DFT results

HSE predicts that the CsKS(100) surface (space group P4/nmm, #129) (10.1 Å film) has a mean distance to the nearest neighbour of 3.166 Å, a distance between the film's outermost nuclei of 8.112 Å and a shortest distance between two atoms of 3.038 Å. DFT-LDA predicts that a (100) surface slab of YTe$_2$ (about 11 Å thick, with Se for the outermost Te) has a calculated band gap of 0.00 eV. r²SCAN predicts that the HfMn$_4$As$_2$(100) surface (space group P4$_2$/mnm, #136) (10.4 Å film) (remark: doubtful) has a work function of 4.51 eV. DFT-LDA gives ScGeTe$_3$ (space group P2$_1$/m, #11) a density of states within about 0.2 eV of the Fermi level of 0.438 states/eV per atom. HISS predicts that the Rh$_2$CuAl$_8$(010) surface (space group C2/m, #12) (20.4 Å film) has a work function of 4.40 eV. GGA-PBEsol predicts that a sheet of NpSeO5 has a lattice constant a of 4.236 Å, a lattice constant b of 9.550 Å and a height between the outermost atoms of 3.236 Å. HSE predicts that rhombohedral Zn2HgBeS4(11-20) surface (space group R3m, #160) (thickness t = 9.4 Å) has a surface energy of 0.25 J/m2. HSE gives a Fe$_{\mathrm{Ni}}$ center in gamma′-Ni$_3$Al (space group Pm-3m, #221) (1 in 24) a density of states within about 0.4 eV of the Fermi level of 0.249 states/eV per atom, a spin polarisation near the Fermi level of -5.03 %, a net spin moment of the cell of 11.62 μB and a largest spin moment on one atom of 3.107 μB. BEEF-vdW predicts that an As$_{\mathrm{Pd}}$ center in B2 PdCu (space group Pm-3m, #221) (1 in 16) (remark: doubtful) has a density of states within about 0.4 eV of the Fermi level of 0.621 states/eV per atom. GGA-PBEsol gives the InGa$_3$Al$_2$As$_6$(100) surface (space group C2, #5) (12.1 Å film) an electron affinity of 4.20 eV. optPBE-vdW predicts that the Li$_2$PbGeSe$_4$(100) surface (space group I-42m, #121) (10.3 Å film) has a calculated band gap of 1.58 eV. GGA-PBEsol predicts that Li$_2$MgZrSe$_3$S (space group Pm, #6) has a volume of 19.3 Å³/atom. HSE gives Sc$_2$VAlO$_6$ (space group R3, #146) a calculated gap between filled and empty levels of 3.039 eV and a largest spin moment on one atom of 1.623 μB. HSE predicts that an Au$_{\mathrm{Ni}}$ center in spinel Ni$_2$GeO$_4$ (1 in 8) (remark: doubtful: the moment doesn't fit the electron count, so bands are partly filled on this k-mesh) has a calculated widest gap near the Fermi level of 0.880 eV, a calculated gap between filled and empty levels of 0.000 eV, a net spin moment of the cell of 14 μB and a largest spin moment on one atom of 1.723 μB. HISS gives a Ti$_{\mathrm{i}}^{×}$ center in Ba$_2$TiSnO$_6$ (space group Fm-3m, #225) (40-atom cell) (remark: doubtful: a hybrid seldom loses a moment, so this one has probably kept a false state from its start) a calculated widest gap near the Fermi level of 2.301 eV, a calculated gap between filled and empty levels of 2.301 eV, a net spin moment of the cell of 0.000 μB and a largest spin moment on one atom of 0.703 μB. PBE0 gives RbNaIrF6 (space group P312) (remark: doubtful) a calculated widest gap near the Fermi level of 2.949 eV. r²SCAN predicts that the Cs$_2$SnHg$_2$Te$_4$(100) surface (space group C2/m, #12) (8.1 Å film) has a calculated smallest direct gap of 1.685 eV. r²SCAN gives CoInSn (space group P4/mbm) a volume of 18.4 Å³/atom. DFT-LDA gives a Lu$_{\mathrm{Sr}}$ center in BaSr$_2$S$_3$ (space group Immm, #71) (1 in 10) a calculated widest gap near the Fermi level of 2.068 eV and a calculated gap between filled and empty levels of 0.000 eV. SOGGA gives Mg4Te3S (space group Amm2) a formation energy of -0.83 eV/atom. r²SCAN+rVV10 predicts that the Fe$_3$Al$_5$(110) surface (space group P4/mmm, #123) (10.4 Å film) (remark: doubtful) has a net magnetic moment of 0.35 μB/atom. HSE predicts that a (110) surface slab of RhZn (about 10 Å thick) has a work function of 4.86 eV. r²SCAN predicts that the (100) surface of V2PtNi8 (space group C2/m) (12.4 Å film) has a density of states within about 0.2 eV of the Fermi level of 1.114 states/eV per atom. mBJ gives an As$_{\mathrm{Si}}$ center (site 7 of 10) in SnGeSi$_{10}$ (space group Pmm2, #25) (1 in 20) a calculated widest gap near the Fermi level of 0.383 eV and a calculated gap between filled and empty levels of 0.000 eV.